A Mo atom occupying an Al lattice site in Al₂O₃ (Pbcn, No. 60) (12.5% Mo) was studied in TM, where its net spin moment of the cell equals 3 μB.

Co₄NiPd(11-20) (P-6m2, No. 187) (5.1 Å film) was studied in r²SCAN, where its calculated band gap equals 0.00 eV.

Within r²SCAN, a Ta atom occupying a Nb lattice site in InNb₂ (I4/mmm, No. 139) (1 in 18) is found to have a lattice constant a of 3.499 Å, a lattice constant c of 9.469 Å, a mean distance from the doped site to its 14 nearest neighbours of 3.119 Å and a change in volume per atom of -0.054 %.

Nb4Mo3Cr (P4/mmm) was studied in PBEsol, where its elastic constant C33 equals 398.3 GPa, its elastic constant C44 equals 54.07 GPa, its Poisson's ratio (Hill average) equals 0.347, its longitudinal speed of sound in a polycrystal equals 5.970 km/s, its transverse speed of sound in a polycrystal equals 2.893 km/s and its elastic Debye temperature equals 385.3 K.

Within HSE03, a neutral vacancy on the Cu sublattice in AgCuHf₂ (P4mm, No. 99) (32-atom cell) is found to have a density of states within about 0.4 eV of the Fermi level of 0.460 states/eV per atom.

The (110) surface of Nb2VAu (P4/mmm) (6.8 Å film) was studied in HSE06, where its work function equals 4.37 eV.

Within PBEsol, Rb3Na2AuSb2 (R-3m) is found to have an elastic Debye temperature of 157.6 K.

Pd₂SnSr₅ (Fmmm, No. 69) was studied in PBEsol, where its density of states within about 0.4 eV of the Fermi level equals 0.565 states/eV per atom.

P substituting for O (3-fold site) in a sheet of PdSeO3 (1 in 18) was studied in PBEsol, where its substitution energy equals 0.60 eV.

A neutral vacancy on the Se sublattice (site 2 of 3) in Cd₅S₄Se₃Zn₂ (R3m, No. 160) (42-atom cell) was studied in HSE06, where its mean outward shift of the defect site's first shell of neighbours equals -0.331 Å and its largest shift of a host atom equals 0.554 Å.

Within r2SCAN+D3(BJ), a neutral S antisite on the Pt site (site 1 of 5) in ordered PtS₀.₂Se₁.₆Te₀.₂ (P3m1, No. 156) (45-atom cell) is found to have a density of states within about 0.4 eV of the Fermi level of 0.224 states/eV per atom.

Within PBEsol, YMnFeGe2 (I-4m2) is found to have a density of states within about 0.2 eV of the Fermi level of 0.499 states/eV per atom, a spin polarisation near the Fermi level of -18.35 % and a largest spin moment on one atom of 2.297 μB.

A Zn atom occupying a Fe lattice site (site 2 of 2) in Fe₆GeMn (P-6m2, No. 187) (1 in 18) was studied in PBEsol (remark: doubtful), where its lattice constant a equals 4.996 Å, its lattice constant c equals 4.025 Å, its mean distance from the doped site to its 12 nearest neighbours equals 2.524 Å and its change in volume per atom equals 1.877 %.

A neutral O interstitial in Fe3C (P6322) (24-atom cell) was studied in HSE06, where its density of states within about 0.4 eV of the Fermi level equals 0.325 states/eV per atom, its spin polarisation near the Fermi level equals -41.53 %, its net spin moment of the cell equals 47.57 μB and its largest spin moment on one atom equals 2.864 μB.

BaF₅IPb₂(100) (P4/nmm, No. 129) (9.0 Å film) was studied in r²SCAN, where its ionization potential equals 6.53 eV.

Within optB88-vdW, a Hf atom occupying a Sb lattice site in In₃S₆Sb (P2₁/m, No. 11) (1 in 4) (remark: doubtful: it includes the strain energy of another functional's geometry) is found to have a substitution energy of -3.13 eV.

Within r2SCAN+SOC, an Au atom occupying a Cu lattice site in CuGa₂Sc (Cmcm, No. 63) (1 in 8) (remark: doubtful: it includes the strain energy of another functional's geometry) is found to have a substitution energy of -0.47 eV.

A Ga atom occupying an In lattice site in AgInMg₂Te₄ (I-42m, No. 121) (1 in 4) was studied in HSE06, where its calculated widest gap near the Fermi level equals 2.028 eV and its calculated gap between filled and empty levels equals 2.028 eV.

An In atom occupying a Sn lattice site in BaO₃Sn (P4/mmm, No. 123) (under -3% of biaxial strain in the (001) plane, 25% In) was studied in PBEsol0 (remark: doubtful), where its net spin moment of the cell equals 0.001 μB and its largest spin moment on one atom equals 0.000 μB.

Hf8C5N3 (R-3m) was studied in HSE06, where its density of states within about 0.4 eV of the Fermi level equals 0.166 states/eV per atom.

Within BEEF-vdW, La₂SSe₂ (Cmcm, No. 63) (remark: doubtful: it includes the strain energy of another functional's geometry) is found to have a formation energy of -2.12 eV per atom.

Br₃Cl₃Cs₂KMo (Fmm2, No. 42) was studied in r²SCAN, where its largest spin moment on one atom equals 2.506 μB.

Within r2SCAN+rVV10, a Ta atom occupying a Mn lattice site in L10 AlMn (1 in 16) (remark: doubtful) is found to have a net spin moment of the cell of 40.37 μB.

Within TM, Pb substituting for V in ZrTi3V2C6 (C2/m) (1 in 6) is found to have a density of states within about 0.4 eV of the Fermi level of 0.325 states/eV per atom.